Relaxed structures from a DFT study of interstitial Ti at the 90° Shockley partial in Si (Fd-3m)

They can include metastable forms and reference structures, such as a clean host or a free molecule. Learned potentials proposed many of the starting structures, and made any amorphous part.

The defect in the dipole's cell (Si576Ti, charge +2), relaxed in r2SCAN:
577
Lattice="18.8433 -18.9121 -0.0004 21.0148 18.9121 -0.0003 0 0 15.3992" pbc="T T T"
Si 16.461 -12.985 0.047
Si 23.083 -12.997 0.045
Si 18.676 -12.202 0.039
Si 25.255 -12.166 0.039
Si 11.926 -9.848 0.03
Si 18.634 -9.843 -0.001
Si 14.167 -9.049 -0.001
Si 9.704 -5.787 0.046
Si 30.706 5.81 0.039
Si 32.95 6.66 0.049
Si 26.255 9.055 0.001
Si 28.493 9.857 0.032
Si 15.151 12.2 0.017
Si 21.752 12.211 0.037
Si 17.332 13.009 0.032
Si 23.967 12.995 0.047
Si 21.012 -16.155 0.098
Si 16.577 -15.343 0.086
Si 7.474 -6.655 0.05
Si 9.694 -3.371 0.067
Si 5.066 -2.751 0.106
Si 31.75 -2.845 0.089
Si 35.382 2.76 0.113
Si 8.65 2.896 0.128
Si 30.734 3.383 0.07
Si 4.345 3.564 0.1
Si 17.231 15.362 0.084
Si 23.871 15.355 0.089
Si 19.413 16.16 0.088
Si 37.934 -0.397 0.162
Si 2.484 0.4 0.188
Si 35.663 0.403 0.221
Si 4.742 -0.395 0.258
Si 31.246 -0.566 0.488
Si 9.094 0.618 0.532
Si 11.362 0.63 1.425
Si 29.005 -0.63 1.488
Si 15.738 -0.394 1.694
Si 26.408 -3.603 1.825
Si 13.144 -3.471 1.824
Si 19.881 -3.545 1.836
Si 28.624 -2.919 1.82
Si 15.443 -2.739 1.821
Si 22.113 -2.742 1.834
Si 22.367 -0.391 1.785
Si 17.998 0.4 1.761
Si 24.613 0.406 1.753
Si 18.281 2.749 1.818
Si 24.96 2.747 1.832
Si 11.778 2.912 1.784
Si 13.992 3.599 1.804
Si 20.518 3.553 1.834
Si 14.053 5.938 1.844
Si 15.292 -9.836 1.929
Si 21.942 -9.849 1.92
Si 28.518 -9.804 1.871
Si 17.524 -9.055 1.918
Si 24.138 -9.046 1.912
Si 30.737 -6.804 1.877
Si 17.55 -6.692 1.878
Si 24.15 -6.703 1.874
Si 13.082 -5.852 1.879
Si 19.781 -5.904 1.873
Si 26.356 -5.939 1.855
Si 27.261 3.498 1.871
Si 20.627 5.912 1.869
Si 27.337 5.875 1.892
Si 16.254 6.716 1.863
Si 22.86 6.702 1.882
Si 9.686 6.793 1.863
Si 16.273 9.063 1.898
Si 22.895 9.064 1.918
Si 11.903 9.796 1.872
Si 25.128 9.843 1.932
Si 18.472 9.859 1.913
Si 17.704 -16.144 2.019
Si 19.901 -15.35 2.015
Si 13.094 -13.01 1.979
Si 19.788 -12.995 1.97
Si 15.322 -12.205 1.964
Si 21.985 -12.202 1.963
Si 10.814 -9.022 1.958
Si 10.825 -6.617 1.959
Si 32.9 -5.957 1.95
Si 6.317 -5.888 1.981
Si 32.838 -3.616 2.013
Si 6.245 -3.516 2.018
Si 34.98 -2.758 2.021
Si 8.465 -2.65 2.028
Si 31.97 2.654 2.026
Si 5.442 2.765 2.035
Si 34.186 3.534 2.009
Si 7.57 3.657 2.04
Si 7.508 5.988 1.97
Si 29.595 6.633 1.966
Si 29.611 9.039 1.957
Si 18.434 12.214 1.953
Si 25.106 12.215 1.966
Si 20.634 13.003 1.965
Si 20.529 15.358 2.008
Si 22.729 16.148 2.018
Si 1.404 -0.405 2.098
Si 39.005 0.407 2.088
Si 34.601 -0.415 2.171
Si 5.811 0.419 2.205
Si 8.09 -0.312 2.39
Si 32.314 0.318 2.354
Si 12.373 -0.303 3.421
Si 28.028 0.314 3.483
Si 25.736 -0.405 3.622
Si 14.667 0.409 3.595
Si 25.408 -2.747 3.74
Si 12.022 -2.644 3.741
Si 19.064 -0.397 3.699
Si 21.314 0.412 3.714
Si 14.998 2.752 3.721
Si 17.219 3.548 3.747
Si 10.775 3.757 3.736
Si 18.636 -9.841 3.847
Si 25.222 -9.83 3.84
Si 20.851 -9.051 3.839
Si 27.419 -9.056 3.797
Si 14.169 -9.044 3.849
Si 14.194 -6.664 3.809
Si 20.876 -6.693 3.801
Si 27.417 -6.737 3.782
Si 29.636 -6.062 3.783
Si 16.447 -5.9 3.798
Si 23.09 -5.892 3.794
Si 29.645 -3.759 3.759
Si 16.542 -3.538 3.754
Si 23.187 -3.537 3.757
Si 18.801 -2.749 3.757
Si 28.406 2.652 3.764
Si 21.604 2.761 3.756
Si 23.867 3.553 3.766
Si 17.319 5.907 3.785
Si 23.966 5.914 3.804
Si 10.78 6.061 3.776
Si 12.999 6.738 3.776
Si 19.536 6.703 3.798
Si 26.22 6.678 3.824
Si 13.001 9.057 3.799
Si 19.567 9.061 3.834
Si 15.191 9.849 3.829
Si 21.783 9.85 3.848
Si 21.015 -16.154 3.946
Si 16.563 -15.345 3.931
Si 16.46 -12.986 3.893
Si 23.085 -12.995 3.894
Si 18.675 -12.201 3.887
Si 25.257 -12.162 3.888
Si 11.93 -9.843 3.881
Si 7.474 -6.654 3.901
Si 9.704 -5.786 3.896
Si 9.694 -3.37 3.917
Si 35.366 2.76 3.942
Si 30.732 3.389 3.91
Si 4.346 3.566 3.949
Si 30.724 5.802 3.896
Si 32.953 6.672 3.898
Si 26.255 9.058 3.855
Si 28.493 9.859 3.883
Si 15.159 12.186 3.871
Si 21.751 12.21 3.885
Si 17.337 13.004 3.885
Si 23.968 12.992 3.897
Si 17.24 15.355 3.936
Si 23.87 15.353 3.937
Si 19.416 16.161 3.94
Si 31.768 -2.882 3.966
Si 5.066 -2.753 3.955
Si 37.94 -0.395 4.021
Si 2.487 0.401 4.025
Si 8.649 2.895 3.978
Si 4.742 -0.396 4.101
Si 35.678 0.403 4.071
Si 31.321 -0.608 4.364
Si 9.091 0.617 4.383
Si 29.07 -0.626 5.316
Si 11.359 0.629 5.275
Si 15.739 -0.393 5.548
Si 22.411 -0.388 5.621
Si 18 0.401 5.618
Si 24.676 0.402 5.574
Si 11.777 2.91 5.635
Si 28.518 -9.8 5.719
Si 30.735 -6.788 5.718
Si 17.555 -6.689 5.727
Si 24.158 -6.698 5.722
Si 13.082 -5.85 5.729
Si 19.787 -5.899 5.721
Si 26.363 -5.93 5.701
Si 26.425 -3.593 5.667
Si 13.144 -3.47 5.675
Si 19.891 -3.54 5.683
Si 28.639 -2.906 5.653
Si 15.443 -2.738 5.673
Si 22.126 -2.736 5.677
Si 24.975 2.746 5.68
Si 18.284 2.75 5.67
Si 27.273 3.484 5.691
Si 13.991 3.598 5.654
Si 20.523 3.554 5.687
Si 14.053 5.936 5.696
Si 20.628 5.912 5.722
Si 27.344 5.863 5.739
Si 16.254 6.717 5.715
Si 22.861 6.7 5.735
Si 9.686 6.796 5.712
Si 11.901 9.808 5.72
Si 13.101 -13.007 5.823
Si 19.792 -12.992 5.817
Si 15.326 -12.202 5.812
Si 21.988 -12.198 5.812
Si 15.296 -9.832 5.777
Si 21.946 -9.845 5.768
Si 17.528 -9.051 5.767
Si 10.814 -9.019 5.806
Si 24.141 -9.041 5.76
Si 10.825 -6.616 5.809
Si 32.912 -5.976 5.809
Si 6.316 -5.89 5.832
Si 7.508 5.99 5.819
Si 29.598 6.637 5.807
Si 29.611 9.039 5.807
Si 16.273 9.064 5.755
Si 22.896 9.063 5.771
Si 25.129 9.841 5.786
Si 18.474 9.856 5.764
Si 18.438 12.208 5.804
Si 25.105 12.214 5.819
Si 20.637 13.001 5.815
Si 17.708 -16.14 5.859
Si 19.903 -15.347 5.86
Si 32.859 -3.646 5.873
Si 6.243 -3.517 5.868
Si 34.989 -2.757 5.871
Si 8.463 -2.65 5.878
Si 1.425 -0.403 5.942
Si 39.041 0.414 5.924
Si 31.978 2.663 5.857
Si 5.442 2.766 5.884
Si 34.194 3.535 5.852
Si 7.57 3.658 5.89
Si 20.534 15.356 5.857
Si 22.732 16.147 5.868
Si 34.629 -0.411 6.026
Si 5.804 0.418 6.054
Si 8.085 -0.313 6.24
Si 32.35 0.328 6.212
Si 12.369 -0.304 7.27
Si 28.067 0.303 7.319
Si 14.662 0.408 7.444
Si 19.086 -0.397 7.546
Si 25.767 -0.404 7.468
Si 27.42 -9.051 7.645
Si 20.88 -6.689 7.649
Si 27.422 -6.731 7.629
Si 29.639 -6.05 7.631
Si 16.45 -5.898 7.646
Si 23.094 -5.888 7.641
Si 29.652 -3.744 7.598
Si 16.547 -3.536 7.603
Si 23.194 -3.532 7.603
Si 18.808 -2.747 7.604
Si 25.415 -2.743 7.58
Si 12.02 -2.645 7.591
Si 21.35 0.407 7.557
Si 28.43 2.643 7.591
Si 14.996 2.751 7.571
Si 21.612 2.758 7.609
Si 17.217 3.548 7.596
Si 23.877 3.544 7.612
Si 10.774 3.758 7.585
Si 17.319 5.906 7.636
Si 10.78 6.063 7.625
Si 12.998 6.742 7.624
Si 19.535 6.704 7.649
Si 13 9.063 7.646
Si 16.469 -12.98 7.739
Si 23.085 -12.993 7.743
Si 18.682 -12.196 7.735
Si 25.257 -12.16 7.737
Si 11.933 -9.839 7.728
Si 18.641 -9.837 7.696
Si 25.224 -9.826 7.689
Si 14.172 -9.041 7.697
Si 20.855 -9.047 7.688
Si 14.196 -6.661 7.657
Si 9.703 -5.787 7.746
Si 30.75 3.399 7.741
Si 30.73 5.808 7.738
Si 23.972 5.907 7.656
Si 26.228 6.663 7.67
Si 32.959 6.677 7.741
Si 26.258 9.049 7.709
Si 19.567 9.062 7.686
Si 15.191 9.852 7.689
Si 21.783 9.851 7.698
Si 28.495 9.854 7.734
Si 15.159 12.19 7.738
Si 21.751 12.211 7.736
Si 17.341 12.999 7.735
Si 23.967 12.995 7.748
Si 21.014 -16.153 7.794
Si 16.579 -15.337 7.776
Si 7.474 -6.657 7.752
Si 9.692 -3.371 7.767
Si 31.78 -2.877 7.809
Si 5.066 -2.751 7.806
Si 35.388 2.769 7.777
Si 8.649 2.896 7.827
Si 4.346 3.567 7.798
Si 17.245 15.348 7.782
Si 23.87 15.355 7.788
Si 19.422 16.159 7.789
Si 37.99 -0.391 7.852
Si 2.483 0.401 7.882
Si 35.758 0.421 7.882
Si 4.74 -0.395 7.956
Si 31.371 -0.598 8.22
Si 9.088 0.618 8.232
Si 11.357 0.629 9.125
Si 29.113 -0.623 9.172
Si 15.738 -0.394 9.391
Si 24.711 0.39 9.43
Si 26.363 -5.928 9.548
Si 26.42 -3.589 9.51
Si 13.144 -3.471 9.524
Si 19.894 -3.539 9.532
Si 28.632 -2.898 9.494
Si 15.443 -2.739 9.52
Si 22.132 -2.738 9.526
Si 22.43 -0.393 9.479
Si 17.999 0.4 9.456
Si 18.282 2.749 9.517
Si 24.978 2.735 9.538
Si 11.776 2.91 9.484
Si 27.283 3.467 9.506
Si 13.99 3.598 9.503
Si 20.519 3.554 9.531
Si 14.052 5.937 9.544
Si 15.301 -9.826 9.625
Si 21.946 -9.844 9.618
Si 28.519 -9.797 9.567
Si 17.531 -9.047 9.616
Si 24.142 -9.04 9.609
Si 30.736 -6.783 9.564
Si 17.557 -6.686 9.576
Si 24.158 -6.696 9.57
Si 13.082 -5.852 9.578
Si 19.789 -5.898 9.569
Si 20.627 5.912 9.569
Si 27.353 5.854 9.598
Si 16.254 6.712 9.566
Si 22.86 6.701 9.58
Si 9.686 6.798 9.561
Si 16.275 9.058 9.606
Si 22.896 9.064 9.619
Si 11.902 9.811 9.568
Si 25.128 9.842 9.633
Si 18.474 9.857 9.616
Si 17.712 -16.14 9.708
Si 19.906 -15.347 9.712
Si 13.113 -12.992 9.666
Si 19.792 -12.992 9.667
Si 15.338 -12.192 9.659
Si 21.989 -12.198 9.662
Si 10.816 -9.022 9.655
Si 10.825 -6.618 9.659
Si 6.316 -5.888 9.681
Si 32.904 -5.946 9.672
Si 32.834 -3.603 9.748
Si 6.243 -3.515 9.719
Si 34.99 -2.764 9.712
Si 8.463 -2.65 9.728
Si 32.024 2.672 9.662
Si 5.441 2.767 9.734
Si 34.224 3.558 9.687
Si 7.569 3.659 9.74
Si 7.509 5.991 9.668
Si 29.607 6.625 9.655
Si 29.614 9.034 9.661
Si 18.438 12.21 9.656
Si 25.106 12.214 9.668
Si 20.637 13.002 9.667
Si 20.535 15.358 9.708
Si 22.733 16.15 9.72
Si 1.418 -0.402 9.804
Si 34.733 -0.409 9.814
Si 39.027 0.412 9.79
Si 5.806 0.42 9.906
Si 32.517 0.371 9.98
Si 8.085 -0.312 10.091
Si 12.371 -0.303 11.119
Si 28.13 0.267 11.197
Si 14.665 0.408 11.292
Si 29.642 -3.739 11.434
Si 25.419 -2.752 11.434
Si 12.021 -2.645 11.441
Si 19.07 -0.398 11.386
Si 25.779 -0.408 11.357
Si 21.324 0.409 11.389
Si 14.996 2.751 11.42
Si 17.217 3.546 11.445
Si 10.774 3.758 11.435
Si 18.639 -9.838 11.546
Si 25.224 -9.826 11.538
Si 14.171 -9.046 11.546
Si 20.853 -9.049 11.538
Si 27.421 -9.05 11.494
Si 14.193 -6.665 11.507
Si 20.877 -6.69 11.499
Si 27.418 -6.728 11.477
Si 29.64 -6.05 11.479
Si 16.448 -5.901 11.495
Si 23.093 -5.892 11.491
Si 16.543 -3.538 11.451
Si 23.191 -3.534 11.456
Si 18.804 -2.75 11.45
Si 28.409 2.65 11.457
Si 21.603 2.759 11.453
Si 23.866 3.55 11.455
Si 17.32 5.903 11.486
Si 23.967 5.911 11.501
Si 10.779 6.063 11.474
Si 12.997 6.741 11.473
Si 19.535 6.703 11.498
Si 26.223 6.667 11.516
Si 13 9.062 11.493
Si 19.567 9.061 11.536
Si 15.191 9.848 11.535
Si 21.782 9.851 11.547
Si 21.013 -16.153 11.647
Si 16.587 -15.338 11.627
Si 16.466 -12.98 11.59
Si 23.085 -12.993 11.593
Si 18.681 -12.198 11.587
Si 25.258 -12.16 11.587
Si 11.93 -9.844 11.579
Si 7.473 -6.654 11.6
Si 9.703 -5.787 11.596
Si 9.693 -3.371 11.617
Si 35.394 2.764 11.612
Si 30.802 3.37 11.569
Si 4.346 3.567 11.649
Si 30.729 5.797 11.598
Si 32.964 6.667 11.589
Si 26.257 9.052 11.555
Si 28.493 9.858 11.58
Si 15.159 12.186 11.58
Si 21.752 12.211 11.586
Si 17.337 13.004 11.587
Si 23.968 12.995 11.597
Si 17.242 15.357 11.63
Si 23.871 15.355 11.639
Si 19.422 16.16 11.642
Si 5.066 -2.75 11.656
Si 31.714 -2.751 11.653
Si 37.968 -0.395 11.729
Si 2.486 0.402 11.737
Si 8.649 2.896 11.677
Si 4.742 -0.394 11.808
Si 35.717 0.414 11.751
Si 31.335 -0.396 11.884
Si 9.09 0.618 12.082
Si 11.359 0.629 12.974
Si 28.833 -0.83 13.203
Si 15.739 -0.394 13.241
Si 22.377 -0.392 13.312
Si 18 0.399 13.306
Si 24.632 0.4 13.258
Ti 29.898 1.261 13.28
Si 11.776 2.911 13.334
Si 28.518 -9.797 13.417
Si 30.731 -6.786 13.413
Si 17.552 -6.69 13.426
Si 24.133 -6.722 13.424
Si 26.337 -5.976 13.406
Si 13.082 -5.853 13.428
Si 19.785 -5.902 13.419
Si 26.351 -3.649 13.378
Si 13.144 -3.472 13.373
Si 19.885 -3.544 13.381
Si 28.584 -3.094 13.388
Si 15.444 -2.74 13.37
Si 22.12 -2.742 13.374
Si 18.281 2.748 13.367
Si 24.948 2.736 13.378
Si 27.255 3.471 13.391
Si 13.991 3.598 13.352
Si 20.518 3.553 13.381
Si 14.052 5.936 13.393
Si 20.626 5.912 13.418
Si 27.344 5.863 13.438
Si 16.255 6.712 13.415
Si 22.859 6.702 13.43
Si 9.686 6.798 13.411
Si 11.901 9.809 13.416
Si 13.104 -12.992 13.524
Si 19.787 -12.997 13.519
Si 15.336 -12.199 13.513
Si 21.984 -12.206 13.513
Si 21.936 -9.855 13.469
Si 15.296 -9.83 13.477
Si 17.528 -9.053 13.467
Si 24.131 -9.059 13.461
Si 10.815 -9.023 13.505
Si 10.825 -6.618 13.508
Si 6.316 -5.888 13.531
Si 32.894 -5.938 13.493
Si 32.818 -3.589 13.54
Si 34.29 3.557 13.548
Si 7.508 5.99 13.518
Si 29.596 6.633 13.503
Si 29.61 9.041 13.505
Si 16.275 9.059 13.454
Si 22.895 9.064 13.468
Si 25.127 9.844 13.481
Si 18.473 9.858 13.465
Si 18.437 12.212 13.506
Si 25.106 12.216 13.516
Si 20.637 13.001 13.516
Si 17.705 -16.143 13.566
Si 19.901 -15.35 13.564
Si 6.244 -3.515 13.568
Si 34.973 -2.759 13.558
Si 8.464 -2.649 13.578
Si 39.026 0.412 13.648
Si 32.061 2.748 13.596
Si 5.442 2.766 13.585
Si 7.57 3.659 13.59
Si 20.534 15.357 13.56
Si 22.732 16.149 13.571
Si 1.418 -0.403 13.655
Si 34.632 -0.41 13.684
Si 5.807 0.42 13.757
Si 8.087 -0.312 13.941
Si 32.34 0.354 13.907
Si 12.373 -0.303 14.968
Si 27.852 0.289 15.123
Si 14.666 0.408 15.142
Si 19.068 -0.399 15.241
Si 25.605 -0.417 15.195
Si 21.321 0.409 15.25
Si 27.417 -9.063 15.347
Si 27.412 -6.745 15.336
Si 29.638 -6.09 15.343
Si 16.446 -5.903 15.346
Si 23.081 -5.902 15.345
Si 29.65 -3.791 15.345
Si 16.542 -3.539 15.302
Si 23.165 -3.547 15.31
Si 18.803 -2.751 15.303
Si 25.383 -2.768 15.298
Si 12.022 -2.645 15.29
Si 28.347 2.627 15.326
Si 14.997 2.751 15.269
Si 21.6 2.759 15.303
Si 17.217 3.545 15.295
Si 23.863 3.551 15.312
Si 10.775 3.759 15.284
Si 17.32 5.903 15.335
Si 10.78 6.064 15.324
Si 12.998 6.742 15.322
Si 19.535 6.703 15.347
Si 12.999 9.062 15.342
Si 25.22 -9.834 15.391
Si 20.848 -9.055 15.389
Si 14.192 -6.667 15.358
Si 20.868 -6.697 15.351
Si 23.965 5.912 15.35
Si 26.22 6.672 15.367
Si 19.567 9.061 15.385
Si 15.188 9.858 15.376
Si 21.782 9.851 15.397
